Computed values

Compound & Symmetry & Theory & Density of states within about 0.4 eV of the Fermi energy [states/eV per atom] \\
\hline
PdY$_2$As$_2$ & No. 186 & r²SCAN+rVV10 & 0.186 \\